{"formula": "orthorhombic Cd₂Cu₂KCsS₄", "sg": "Cmm2", "xc": "LDA", "remark": "doubtful: the cell and its end members may not have kept one structure", "mixing energy relative to CsCuCdS₂ and KCuCdS₂ in the Cmme structure [meV/atom]": 7.581}